1. dimer-reconstructed Si(100)-(2×1) surface with each dimer atom capped by one H, etch step (*O)2(*SiH)SiH + F2(g) → (*O)2SiHF + *SiHF (F2 breaking the Si-Si dimer bond; O inserted in two of its back bonds), 1.18 nm² surface cell: r²SCAN+rVV10 length of the new Si-F bond in the product (shorter of two) 1.57 Å, length of the new Si-F bond in the product (longer of two) 1.61 Å